First-principles data

Q: What does r2SCAN molecular dynamics give for the recoil ejection of Hf from the surface of monoclinic-phase HfO2 (-111), bare prior to replacing O with 2 Cl (3.1 per square nanometre) (kick along the outward normal to the Hf atom, which has 5 Hf-O and 1 Hf-Cl bonds to the surface and lies 2.63 Å below the highest atom, 1.31 nm² cell at 0 K, one trajectory after a recoil of 22.56 eV, the departing fragment being the kicked atoms with any ligands that hung on them, less any that have broken away) (remark: may be off, as the trajectory didn't conserve energy well)?
A: The inward force on the departing fragment at 109.86 fs is 2.77 eV/Å, the inward force on the departing fragment at 137.34 fs is 4.16 eV/Å, the inward force on the departing fragment at 183.61 fs is 0.38 eV/Å, the inward force on the departing fragment at 259.21 fs is -3.25 eV/Å, the inward force on the departing fragment at 321.28 fs is 1.86 eV/Å and the inward force on the departing fragment at 391.73 fs is 0.40 eV/Å.

Q: What does HISS give for the Ir_Ga defect in 3C-gallium monophosphide (total magnetic moment 0 μB for q = +2 and 1 μB for q = +1)?
A: The generalized coordinate change ΔQ, charge states +2/+1 is 2.11 amu^½ Å and the ΔR_max between charge states +2 and +1 is 0.13 Å.

Q: What does rev-vdW-DF2 give for the band of the antisymmetric Si-H stretch of SiH3 bonded to Si (one mode per cell) at the reacting site after the step Si2H6(g) → SiH3* + SiH3* (at two bonded surface atoms (bare Si and bare Ge)) on otherwise H-covered Si(110) (1.3 nm² cell) (remark: the product may have lower forms)?
A: The harmonic frequency ω is 2130 cm⁻¹.

Q: What does r2SCAN+rVV10 give for the reaction H2 → H* + H* (dissociative adsorption) on pristine Ti(0001) surface (surface cell area 1.19 nm²) (remark: this method missed its lab check on barriers; no saddle was found; r2SCAN+rVV10's magnetism here may be an artefact; the barrier from the intact adsorbed state is unknown)?
A: The reaction barrier referenced to the starting point of the path is 0.00 eV.

Task: estimate the RPBE result for diffusion of Ti along the Cu(111)–β-Si3N4(0001) coincidence boundary (surface cell ratio 9:1, misorientation 0°, ε1 = -0.3% and ε2 = -0.3% in Si3N4) (remark: the same calculation in r2SCAN missed its lab check; an idealized interface).
Answer: [-101] diffusion activation energy, migration plus any defect formation 1.29 eV and [1-21] diffusion activation energy, migration plus any defect formation 1.29 eV

Q: What does r2SCAN+rVV10 give for tetragonal (P42/nmc) ZrO2 with La on 6.25% of the cation sites and Ta on 6.25% of the cation sites (clamped to the polar phase's (001) plane at +2% biaxial strain, in its own lowest orientation, one quasi-random Zr28La2Ta2O64 cell) (remark: the tetragonal cell is distorted, and is tetragonal only on average)?
A: The average bond length lav of Ta is 1.962 Å.

Task: estimate the DFT-r2SCAN result for zirconium trialuminide (ZrAl3) (space group I4/mmm, tetragonal) (D0₂₃, sheared on (001) toward [010] under pure shear stress, all other stresses relaxed).
Answer: G (small strain) 93 GPa

Q: What does DFT-PBEsol give for Hf_1 on Ru(10-10) (remark: the same calculation in r2SCAN+rVV10 missed its lab check on metal adatoms)?
A: The E_ads (vs. isolated atom, negative = bound) is -8.149 eV.

Q: What does r2SCAN+rVV10 give for the ligand transfer Cl* + Ga(CH3)3 → CH3* + GaCl(CH3)2, which hands CH3 to a top Ni atom (originally bonded to 5 Cl) on NiCl2 (10-14) (surface unit cell of 1.44 nm²) (remark: not checked against measurements)?
A: The ΔE_ads before reaction (negative if bound) is -0.87 eV, the energy of reaction from the isolated reactants to the adsorbed products, without desorption is 0.44 eV and the net reaction energy including product desorption, relative to the separated reactants, for the lowest-energy surface form found is 0.83 eV.

Task: estimate the HSE06 at r2SCAN's lattice result for the H_i-H_i complex in zinc telluride (ZnTe) (space group F-43m, cubic) (charge 0, nearly D2d symmetry, local vibrational mode: the 3rd highest of 4, mainly a rattling of the whole H2 molecule).
Answer: harmonic frequency calculated in the 64-atom host supercell with one k-point 530 cm⁻¹

Task: estimate the RPBE ΔSCF on r2SCAN+rVV10 geometries result for a Si atom (in Cl5Si2; bonded to 3 Cl and Si) of reacted Si2Cl6 (split into Cl5Si2 (on Cu) and Cl (on Cu)) on bare Cu(100) (coverage 0.99 per nm²) (remark: not checked against measurements; other products may be lower).
Answer: vacuum-referenced Si 2p3/2 binding-energy shift (work function of the adsorbate-free surface added) vs. gas-phase Si2Cl6 (Si bonded to 3 Cl and Si) -2.48 eV

Q: What does RPBE//r2SCAN+rVV10 give for the reaction AlCl3* + TMEDA(g) → AlCl3(TMEDA)* (TMEDA = tetramethylethylenediamine) at a top Al atom (originally bonded to 3 O) on clean α-Al2O3(0001) surface (surface unit cell of 1.37 nm²) (remark: not checked against measurements; a state may be metastable)?
A: The ΔE_rxn for the ligand-uptake step is 1.72 eV.

Task: estimate the DFT-r2SCAN result for a Zn atom (bonded to 4 O; to 5 O without the defect; 2.59 Å from the defect) at an O vacancy with one H 2.6 Å away (charge -1; as H on metal; the missing O was bonded to 2 In and 2 Zn; the metals nearest to the vacant site are In at 1.6 Å, In at 1.9 Å, Zn at 2.6 Å, Zn at 2.7 Å and Zn at 2.9 Å) in a-InGaZnO (In:Ga:Zn = 5:1:6) (remark: such values missed their lab check; a learned potential made the glass; it may ionize in a larger cell; metals trap two of the electrons, and in HSE06 such forms are almost never as stable as charge +1).
Answer: C_Q(⁶⁷Zn) 31.4 MHz and quadrupolar asymmetry parameter ηQ 0.31

Task: estimate the rev-vdW-DF2//r2SCAN+rVV10 result for a neutral Bi atom on Si's site in clean Si(001)-(2×1) capped with a single atomic layer of Ge (surface cell area 2.36 nm²) (remark: r2SCAN+rVV10 missed its lab check; may include the trapping of the dopant's carrier; the reference's carrier lies at the surface, so it depends on that one's depth).
Answer: segregation energy from layer 9 to layer 2, negative if favorable -0.92 eV, E_seg, 9th → 3rd layer, between dimer rows (negative if favorable) -0.45 eV, energy change on moving the atom from the ninth to the third layer, beneath a dimer row -0.28 eV, layer-9-to-layer-4 segregation energy, inter-row position, negative values favour segregation -0.39 eV, fourth-layer segregation energy under a dimer row, referenced to the ninth layer, negative if favourable -0.22 eV and ΔE(9→6), negative when favorable -0.14 eV

Task: estimate the r2SCAN+rVV10 result for Ge(111) with 1 ML on-top H (one per top Ge) and 0.8 O/nm² adsorbed (surface unit cell of 1.25 nm²) (remark: this method missed its lab check on level shifts).
Answer: valence band maximum of the slab's upper half relative to vacuum -4.59 eV and conduction band edge of the slab's upper half on the absolute (vacuum) scale -3.80 eV

Task: estimate the LAK on r2SCAN geometries result for an O atom (bonded to 2 In and 1 Ga at 2.04 to 2.16 Å) in a-InGaZnO (In:Ga:Zn = 1:2:1) (pristine structure from quench run 8) (remark: such values missed their lab check; a learned potential made the glass).
Answer: C_Q(¹⁷O) 5.66 MHz

Q: What does r2SCAN with a full core hole give for an O atom (of a hydroxyl; neighbours Zn at 2.11 Å (which has 4 O), In at 2.17 Å (5 O), In at 2.34 Å (6 O); H at 0.980 Å; 0.98 Å from the defect) at interstitial H (charge +1; as a hydroxyl; nearest metals Zn at 2.4 Å, In at 2.5 Å, Zn at 2.7 Å, In at 2.8 Å and Ga at 2.8 Å) in a-InGaZnO (In:Ga:Zn = 3:1:2) (remark: such values missed their lab check; a learned potential made the glass)?
A: The chemical shift of the O K absorption edge onset vs. the same atom with the defect absent is 2.23 eV and the change in oxygen K-edge X-ray absorption centroid energy from that of the same atom without the defect is 0.60 eV.

Q: What does DFT-PBEsol give for strontium and hafnium co-doped AlN, rocksalt phase, at 8.33% and 8.33% of the cation sites, respectively (σ = 0, single SQS configuration, Al40Sr4Hf4N48) (remark: the same calculation in HSE06 missed its lab check)?
A: The calculated band gap (counting any defect levels) is 2.30 eV.

Task: estimate the optB88-vdW//rev-vdW-DF2 result for Si2H6(ads) → SiH3SiH2(ads) + H(ads) on NbSi2(10-12) (Si termination, I precoverage 5.2 nm⁻²) (1.53 nm² surface supercell) (remark: the same calculation in rev-vdW-DF2 missed its lab check on clean surfaces' barriers; the layer rearranges into a higher form than its reference, and a lower one may exist; any barrier to entering the layer is left out; no saddle, as the path falls straight to the products).
Answer: maximum energy along the proposed reaction path, relative to the gas-phase reactant -0.44 eV

Q: What does DFT-HSE06 give for the Hf_Si-Hf_Si complex in α-quartz silicon(IV) oxide (space group P3221, trigonal) (ground-state configuration in each charge state) (remark: the supercell may bias an open shell's anisotropy; it may have changed its form; not checked against measurements)?
A: The ΔE_form (+2% biaxial strain, (001) plane, q = -1, EF at VBM) is -418 meV.

Task: estimate the r2SCAN+rVV10 result for an N atom (in C8H26HfN4; bonded to H, 2 C and Hf; donating an H bond to O; one of 2 alike) of reacted Hf(NMe2)4 (turned into C8H26HfN4 (with H2 from the slab, on O)) on hydroxylated β-Ga2O3(010) surface with 5.8 terminal and 5.8 bridging OH groups per nm² (at a coverage of 0.73/nm²) (remark: other products may be lower).
Answer: d_N-H 1.04 Å, d_N-C 1.47 Å, d_N-Hf 2.32 Å, hydrogen-bond distance from the donated H to the O acceptor 1.73 Å and Δz above the uppermost heavy atom of the adsorbate-free surface 0.8 Å

Q: What does r2SCAN + T-matrix give for the Ta_Si defect in beta-trisilicon tetranitride (q = +1) (remark: not checked against measurements; the defect's scattering is probably a little low; a charged defect's resonance can depend on the cell's size; this method makes the pure crystal's conductivity far too high)?
A: The ν_res, lowest resonant scattering frequency of phonons, sharp or broad, from phase shifts is 3.3 THz.

Task: estimate the DFT-PBEsol result for Pb substituting for Al at the Σ7 (321)[-111] symmetric tilt grain boundary in fcc Al (one Pb atom per 0.30 nm² of boundary, pulled along its normal at 0 K with the lateral lattice held, 52-site bicrystal 4.9 Å across at its narrowest with boundaries 14 Å apart) (remark: not checked against measurements; a rearranged structure's, as its atoms slid first; usually a few % past an instability).
Answer: ideal tensile strength σ_max (peak normal stress) 7.6 GPa

Task: estimate the PBE0-D3(BJ)/SMD//B3LYP-D4 result for the Si-C hydrolysis step in acidic wet etching of low-k OSG (modeled by the Si(OH)3-CH3 cluster) with aqueous H3O⁺ (dissociative reaction path, 1 M etchant, 4 added explicit waters) (remark: this method missed its lab check; a structure keeps a stray imaginary mode; probably too high, as the hydronium must stay beside the bond).
Answer: ΔG‡ at 25 °C (maximum rise in G from the reactants or any prior minimum) 159.9 kJ/mol and log10 of the per-bond transition state theory rate in s⁻¹ at 25 °C in 1 M etchant -15.2